RhZn (Pm-3m)
functional: r2SCAN
mean phonon frequency (Rh): 151 cm-1
mean phonon frequency (Zn): 187 cm-1

Al2BaGeS6 (P1), T/K = 300
functional: r2SCAN
lattice thermal conductivity: 1.0 W/(m K)
isotopically pure lattice thermal conductivity: 1.0 W/(m K)
lattice thermal conductivity in 100 nm grains: 0.84 W/(m K)
lattice thermal diffusivity: 0.67 mm²/s
isochoric heat capacity: 1.53 MJ/(m³ K)
heat capacity weighted anharmonic linewidth percent of frequency: 2.6